Simulation summary

Formula & System & Method & Remark & Result \\
\hline
c-CCHCHCH(O)CHCH/Ir(100) & - & rev-vdW-DF2 & this method missed its lab check & formation energy w.r.t. H$_2$O(g) + CH$_4$(g) + H$_2$(g) 5.30 eV \\
SiH3SiH2 adsorbed on Si-terminated tetragonal MoSi2(112) precovered with 3.6 (Cp) per nm² & 1.65 nm² cell & RPBE//rev-vdW-DF2 & the same calculation in rev-vdW-DF2 missed its lab check on clean surfaces; the search may have missed a lower arrangement of the layer & ΔE$_f$ [SiH$_4$(g)/H$_2$(g) reference] 1.28 eV \\
SiI$_2$N(CH$_3$)$_2$ adsorbed on silicon-terminated ZrSi$_2$(021) (lattice axes c < a < b) & - & r²SCAN+rVV10//rev-vdW-DF2 & the same calculation in rev-vdW-DF2 missed its lab check; some starts fell apart, so it may be short-lived & E$_{form}$ relative to CH$_4$, NH$_3$, SiH$_4$, HI and H$_2$ gases -1.38 eV \\
Cl_i in a-Ga-Zn-O (Ga:Zn = 1:1) & at a site where it relaxes in charge state -1 to a chloride ion with Cl–Zn bond lengths of 2.27, 2.59 and 2.73 Å, Fermi level at the CBM, relative to ½Cl$_2$ & r2SCAN & a learned potential made the glass; not checked against measurements; one site in one model; includes a lasting rearrangement of the glass & energy required to form the defect in charge state -1 -2.12 eV \\
CHOH(ads) on Ru(10-15) at a preadsorbed dmpd coverage of 1.2 nm⁻² & 1.69 nm² cell, dmpd: 2,4-dimethylpentadienyl & optB88-vdW//rev-vdW-DF2 & the same calculation in rev-vdW-DF2 missed its lab check on clean surfaces & formation energy w.r.t. CH$_4$(g) + H$_2$O(g) + H$_2$(g) 0.77 eV \\
CH$_3$CHCH* on NiSi(010) (Ni/Si termination, cell with b < a < c) & - & rev-vdW-DF2 & this method missed its lab check & ΔE$_f$ [CH$_4$(g)/H$_2$(g) reference] 1.84 eV \\
H* on Si-terminated Mo$_3$Si(110) with O preadsorbed at a coverage of 5.9 nm⁻² & lateral cell area: 1.35 nm² & rev-vdW-DF2 & this method missed its lab check on clean surfaces & H$_2$(g)-referenced formation energy -0.05 eV; ΔE$_{ads}$ relative to the clean surface (positive = weaker adsorption) 0.04 eV \\
atomic H adsorbed on Al-terminated RuAl(100) precovered with 1.9 dmbd per nm² & 1.61 nm² cell, dmbd: 2,3-dimethylbutadiene & r²SCAN+rVV10//rev-vdW-DF2 & the same calculation in rev-vdW-DF2 missed its lab check on clean surfaces & H$_2$(g)-referenced formation energy -0.44 eV \\
CH3C(C)CH adsorbed on Al/Cu-terminated θ-CuAl2(101) & - & RPBE//rev-vdW-DF2 & the same calculation in rev-vdW-DF2 missed its lab check & ΔE$_f$ [CH$_4$(g)/H$_2$(g) reference] 5.76 eV \\
near-interface H interstitial at HfO$_2$ on GaAs(110) & 1.7 Å into the amorphous HfO2 from interface 2, the lower (110) face of GaAs against HfO2, bonded to 1 O at charge +1, bonded to 1 Ga + 1 Hf at charge -1, Fermi level at the VBM of GaAs, against H2 molecules & r2SCAN & one site in one model; the H stays a proton, with its electrons on the stack's own atoms; not checked against measurements & formation energy of the 0 charge state 0.96 eV \\
interstitial Cl in a non-crystalline In-Ga-Zn mixed oxide (In:Ga:Zn = 3:2:1 by moles of metal) & average over sites, Fermi energy at the conduction band bottom, with respect to ½Cl$_2$ & HSE06 & a learned potential made the glass; not checked against measurements & energy required to form the defect in charge state -1 -0.54 eV \\
CH$_2$CHCH on δ-Ni$_2$Si(100) in the b < a < c setting, Ni-terminated, precovered with Si (11.5 nm⁻²) & lateral cell area: 1.05 nm² & rev-vdW-DF2 & this method missed its lab check on clean surfaces; the surface itself rearranges & ΔE$_f$ [CH$_4$(g)/H$_2$(g) reference] 2.20 eV; ΔE$_{ads}$ relative to the clean surface (positive = weaker adsorption) -0.64 eV \\
CH on Al-terminated Ni$_2$Al$_3$(10-11) & - & r²SCAN+rVV10//rev-vdW-DF2 & the same calculation in rev-vdW-DF2 missed its lab check & ΔE$_f$ [CH$_4$(g)/H$_2$(g) reference] 0.00 eV \\
SiH2CH3 adsorbed on Si-terminated MnP-type RhSi(011) (axes b < a < c) precovered with 8.8 CH3 per nm² & 1.58 nm² cell & r²SCAN+rVV10//rev-vdW-DF2 & the same calculation in rev-vdW-DF2 missed its lab check on clean surfaces; the layer rearranges into a lower form than its reference; the search may have missed a lower arrangement of the layer & formation energy w.r.t. CH$_4$(g) + SiH$_4$(g) + H$_2$(g) -0.22 eV; ΔE$_{ads}$ relative to the clean surface (positive = weaker adsorption) 0.91 eV \\
SiH3SiH2SiH2 adsorbed on Si-terminated tetragonal WSi2(112) precovered with 18.5 W per nm² & 1.24 nm² cell & r²SCAN+rVV10//rev-vdW-DF2 & the same calculation in rev-vdW-DF2 missed its lab check on clean surfaces; an adsorbate has partly split; an adsorbed state may be short-lived; the layer is metastable & ΔE$_f$ [SiH$_4$(g)/H$_2$(g) reference] -6.62 eV; ΔE$_{ads}$ relative to the clean surface (positive = weaker adsorption) -5.51 eV \\
Ni(CO)$_3$ adsorbed on the Al/Ni-terminated (110) surface of NiAl precovered with Al at 12.8 nm⁻² & lateral cell area: 0.94 nm² & optB88-vdW//rev-vdW-DF2 & the same calculation in rev-vdW-DF2 missed its lab check on clean surfaces; the surface itself rearranges & formation energy taking Ni(s), CH$_4$(g), H$_2$O(g) and H$_2$(g) as the reference states 4.65 eV; ΔE$_{ads}$ relative to the clean surface (positive = weaker adsorption) 0.35 eV \\